Compound	Space group	System	Theory	Remark	Result	experimental value
Ti6Sb2N	P-3m1	-	r²SCAN	the magnetic order is undecided	net magnetic moment 0.04 μB/atom	-
Sc3Sb2S	No. 164	-	r2SCAN+rVV10	-	formation energy -1.42 eV/atom	-
chalcopyrite MgSiP2	-	temperature: 300	r²SCAN	-	lattice thermal conductivity in its best direction at 300 K by the Boltzmann equation in r2SCAN 26.60 W/(m K); mean lattice thermal conductivity with one isotope of each element at 300 K by the Boltzmann equation in r2SCAN 27.02 W/(m K); share of the heat-carrying phonons' scattering that is by four-phonon collisions at 300 K by the Boltzmann equation in r2SCAN 6.5 %; free path beyond which half of the heat is carried at 300 K by the Boltzmann equation in r2SCAN 200.3 nm; lattice thermal conductivity along a at 300 K by the Boltzmann equation in r2SCAN 26.60 W/(m K); lattice thermal conductivity along b at 300 K by the Boltzmann equation in r2SCAN 26.60 W/(m K)	-
LaScTe2	No. 166	-	r2SCAN, from the optical spectrum	-	plasma energy of the free electrons 4.47 eV	-
monoclinic As2Se3	No. 14	carriers: electrons	HSE	-	least vertical distance from the electrons' band to the next, near its edge, in HSE06, up to 5 eV 0.04 eV; limited density-of-states mass of the electrons in HSE06 2.87 mₑ	-
Zr5Al3	No. 140	-	r²SCAN	-	shear modulus 58 GPa; Young's modulus 147 GPa	-
Fe3Ga2Sn	No. 187	-	r²SCAN	-	largest atomic moment 2.42 μB; magnetisation 0.00 T; size of the spin polarisation at Fermi level 0.00 %; lead of parallel spins over the best other order -26 meV per magnetic atom	-
ordered Mg0.2Zn0.8O	No. 36	-	DD-r2SCANH with spin-orbit coupling	-	theoretical band gap 4.09 eV	Mg0.2Zn0.8O (alloy, wurtzite, P63mc): optical gap 3.75 eV (film, 300 K, nominal composition, Mg fraction 0.1725 by EDX, Tauc plot of absorption)
BiB3O6	Pca21	no spin	r²SCAN	-	formation energy -2.28 eV/atom	-
(C2H6)(CH4)(HCl)2(PCl2F)	No. 2	-	r2SCAN+rVV10	-	formation energy -0.53 eV/atom	-
sulvanite-type Cu3VTe4	No. 215	-	HSE06 with spin-orbit coupling	-	excess of the least direct gap over the band gap by HSE06 with spin-orbit coupling 0.31 eV; narrowing of HSE06's band gap by spin-orbit coupling 0.10 eV	-
Be3GeS5	No. 20	temperature: 300, grain: 20, mass of: Ge, mass: 18.0	Boltzmann equation in the hybrid HSE06, with Ge's mass set to 18	-	share of the lattice thermal conductivity that is tunnelling between modes at 300 K by the Boltzmann equation in HSE06, with one element's mass changed 1.00 %; share of the heat-carrying phonons' scattering that is by four-phonon collisions at 300 K by the Boltzmann equation in HSE06, with one element's mass changed 4.0 %; free path beyond which half of the heat is carried at 300 K by the Boltzmann equation in HSE06, with one element's mass changed 159.6 nm; lattice thermal conductivity along a at 300 K by the Boltzmann equation in HSE06, with one element's mass changed 31.13 W/(m K); lattice thermal conductivity along b at 300 K by the Boltzmann equation in HSE06, with one element's mass changed 36.63 W/(m K); lattice thermal conductivity along c at 300 K by the Boltzmann equation in HSE06, with one element's mass changed 37.44 W/(m K)	-
vacancy-ordered double perovskite Cs2TeI6	-	-	HSE06 with spin-orbit coupling where it matters, averaged at 300 K, over all directions	-	mean hole mass in HSE06 1.55 mₑ	-
Ca2TeF2	No. 164	-	r²SCAN	-	density 3.91 g/cm³; energy above competing phases 133 meV/atom; cohesive energy 4.82 eV/atom	-
Ca3InO4	No. 225	-	r²SCAN	-	theoretical least direct gap 1.93 eV	-
GaAs	-	-	r²SCAN	-	formation energy -0.45 eV/atom	formation enthalpy -71 kJ/mol, or -0.368 eV/atom (298 K)
ordered Sn0.75Ge0.25	No. 31	temperature: 300, bands: hse06	Boltzmann transport at a constant relaxation time (r2SCAN's bands fitted to HSE06's, with spin-orbit coupling)	-	Seebeck coefficient without doping at 300 K -29 μV/K	-
TiW6Re3	P4/nmm	-	r²SCAN	-	formation energy -0.15 eV/atom	-
Mg4NbRh5	No. 83	-	r²SCAN	-	net magnetic moment 0.00 μB/atom	-
CuScOSe	No. 129	-	r²SCAN	-	density 5.74 g/cm³; energy above competing phases 61 meV/atom; cohesive energy 5.34 eV/atom	-
Ba6SrBi3F8	P4/mmm	wavelength: 633, thickness: 10	GGA-PBEsol	-	redness a* 25; yellowness b* -13; chroma C* 28; share of sunlight that a flat surface absorbs 55 %; transmittance of daylight through a film 10 nm thick 95 %; width of the hyperbolic range of photon energy 1.62 eV	-
Fe3RuS8	No. 10	-	r2SCAN+rVV10	-	theoretical band gap 1.26 eV	-
GaP	No. 8	-	r²SCAN	-	bulk modulus 75 GPa	GaP (zincblende, F-43m): bulk modulus 88.7 GPa
ScAlZr12N16	P4/mmm	-	r²SCAN	-	least plasma energy over polarisations 4.98 eV; ratio of the second-greatest to the greatest of the three principal plasma energies 1; share of sunlight that a flat surface absorbs 45 %; transmittance of daylight through a film 200 nm thick 4 %; plasmonic quality −ε1/ε2 at 555 nm 0.00; reflectance at 555 nm 13 %	-